DFT results

With r2SCAN meta-GGA, we obtain for ordered In0.5Ga2.5N2 (space group P-4m2) a cell volume per atom of 13.5 A^3/atom.